Computed values

[DD-PBE0] O at an interstitial site in amorphous In-Ga-Zn oxide (In:Ga:Zn = 2:3:1 at. ratio), peroxide dumbbell when relaxed at charge 0, O–Ga bonds of 1.93/1.96 Å at one end and 2.00/2.07 Å at the other, ε_F at CBM, vs. ½O2 (remark: a learned potential made the glass; not checked against measurements, and a related check on crystals missed; one site in one model; includes a lasting rearrangement of the glass): E_form, charge state -2 = -1.56 eV
[HSE06] bixbyite In2O3, O vacancy, total magnetic moment 0 μB for q = +2 and 1 μB for q = +1 (remark: such values missed their lab check): energy released on relaxing charge state +2 from the equilibrium geometry of charge state +1 to its own = 0.51 eV, S_HR in charge state +2, from the geometry of charge state +1 = 15, accepting-mode phonon energy ħΩ for charge state +2, along the +2/+1 configuration coordinate = 24 meV, accepting-mode phonon energy ħΩ for charge state +1, along the +2/+1 configuration coordinate = 15 meV
[CCSD(T)//ωB97X-D3(BJ)] the gas-phase dissociative electron attachment e⁻ + C3H6 → CH3CCH2 + H⁻, parent molecule: propene (remark: not checked against measurements): 0 K thermochemical limit for the reaction = 3.85 eV
[CCSD(T)//ωB97X-D3(BJ)] reaction AlH2(NH2)(g) + e⁻ → AlH2(g) + NH2⁺(g) + 2e⁻ (remark: not checked against measurements): 0 K thermochemical limit for the reaction = 15.80 eV
[r²SCAN+rVV10] wurtzite AlN with Sc on 8.33% of the cation sites, (0001) film at 0% biaxial strain, one quasi-random Al44Sc4N48 cell, single domain (remark: not checked against measurements): elastic stiffness C11 = 378 GPa, elastic stiffness C12 = 144 GPa, elastic stiffness C13 = 118 GPa, elastic stiffness C33 = 330 GPa, elastic stiffness C44 = 116 GPa
[r²SCAN] amorphous In-Zn-O with In:Zn = 1:3, Zn atom (neighbours O at 1.97, 1.98 and 2.03 Å; H at 1.68 Å; nearest metal Zn at 2.91 Å; 1.68 Å from the defect) at an O vacancy holding one H (charge +1; as H on metal; the missing O was bonded to 1 In and 3 Zn; nearest metals Zn at 2.0 Å, Zn at 2.0 Å, In at 2.4 Å, Zn at 2.4 Å and Zn at 3.2 Å) (remark: not checked against measurements; a learned potential made the glass; without the cell's charged background, about 0.2 eV higher per unit of positive charge; with the core hole its sign may differ): initial-state ΔBE(Zn 1s) vs. the Zn mean in the defect-free film = 0.73 eV, Zn 1s BE shift (initial state only, same atom, defective minus pristine) = 0.60 eV
[optB88-vdW//rev-vdW-DF2] the reaction SiClF2* → SiF2* + Cl* on Ni/Si-terminated NiSi(111) (remark: not checked against measurements): energy change of the surface reaction, each species adsorbed on its own = -0.42 eV
[optB86b-vdW] a 3-layer stack of MoSi2N4 in AbBcBbA BcCaCcB CaAbAaC stacking, sites lettered from the bottom, anions in capitals (remark: not checked against measurements): valence band edge E_v relative to the vacuum above the top surface = -5.253 eV, E_CBM w.r.t. the vacuum above the top surface = -3.790 eV
[harmonic transition-state theory on rev-vdW-DF2] the reaction N(CH3)2* → CH3NCH2* + H* on Si-terminated hexagonal MoSi2(10-11) (remark: this method missed its lab check on barriers): 200 °C forward rate constant, log10(k/s⁻¹) = 3.0, 300 °C forward rate constant, log10(k/s⁻¹) = 4.8, 400 °C forward rate constant, log10(k/s⁻¹) = 6.0, log10 of the reverse reaction rate per site in s⁻¹ at unit coverages and 300 °C = 3.5
[LAK + Boltzmann transport with a constant mean free path] WAl4 (Cm), r²SCAN geometry, c < a < b setting (remark: not checked against measurements): relative resistivity change in a transverse magnetic field (orbital effect, averaged over three axes, B times mean free path of 100 T nm) = 1.2 %, relative resistivity change in a transverse magnetic field (orbital effect, averaged over three axes, B times mean free path of 1000 T nm) = 40 %, ordinary (orbital) longitudinal magnetoresistance averaged over three axes at a field–mean-free-path product of 100 T nm = 0.32 %, ordinary (orbital) longitudinal magnetoresistance averaged over three axes at a field–mean-free-path product of 1000 T nm = 11 %
[rev-vdW-DF2] Mo(CO)4(ads) on Mo(111): nearest-neighbor distance from adsorbate Mo to surface Mo = 2.73 Å, shortest C–Mo bond length between adsorbate and surface = 2.04 Å, shortest O–Mo bond length between adsorbate and surface = 2.17 Å, longest Mo–C bond in the adsorbed species = 2.28 Å, longest C–O bond in the adsorbed species = 1.31 Å
[r²SCAN+rVV10] bare TiN(100) slab, reaction [C4H9S]* + Ru(chd)(CO)3 → [C4H9S]Ru(chd)(CO)2* + CO (Ru(chd)(CO)3 = tricarbonyl(1,3-cyclohexadiene)ruthenium) at a full inhibitor layer of butanethiol (bound by BuSH → C4H9S* + ½ H2; 5.6 per nm²), less one molecule per cell,, 1.78 nm² supercell (remark: an unconfirmed saddle; the reference layer relaxed to a lower form): r‡(Ru–S) for the reacting atoms = 3.49 Å, r‡(Ru–C) for the reacting atoms = 2.59 Å
[HISS + transition-state theory with r²SCAN prefactors] V_O in a-In-Ga-Zn-O (In:Ga:Zn = 1:4:1), structure 4, 174 atoms per cell (remark: a learned potential made the glass; not checked against measurements): E_a(D) of the defect (q = +2, 100–400 °C) = 1.38 eV, log₁₀(D₀ / cm² s⁻¹) for charge state +2, 100–400 °C = -1.1
[r²SCAN+rVV10] hydrogenated amorphous silicon nitride (SiN:H) with 20% H (modelled as Si44N62H26), reaction Si-H + H2S → Si-SH + H2 of one molecule with one Si-H bond, at one 1.47 Å bond picked as typical, with the attacked Si bonded to 1 H and 3 N, and the leaving H to 1 Si (remark: the glass is a bond-switching model): ZPE correction to the energy of the reactant complex (relative to the isolated molecule and pristine glass) = 0.12 eV, ZPE of products minus ZPE of reactants (free gas and empty glass as reactants, by-product removed to the gas phase) = -0.10 eV
[LAK on r²SCAN geometries] InGaZnO4 in the amorphous phase, Ga atom (bonded to 5 O; 3.99 Å from the defect) at an O vacancy holding one H (charge -1; as H on metal; the missing O was bonded to 3 In and 1 Zn; nearest metals Zn at 1.7 Å, In at 2.0 Å, In at 2.3 Å, In at 2.3 Å and Zn at 3.0 Å) (remark: such values missed their lab check; a learned potential made the glass; it may ionize in a larger cell; metals trap two of the electrons, and in HSE06 such forms are almost never as stable as charge +1): C_Q(⁷¹Ga) = 11.7 MHz
[B3LYP-D4/C-PCM with no outer waters] [VOF3(H2O)]⁻ dissolved in water, distorted trigonal bipyramidal, doublet: shortest bond distance d(V–F) = 1.872 Å, longest V–F bond = 1.881 Å, V–oxo bond length = 1.604 Å, length of the V–O(aqua) bond = 2.119 Å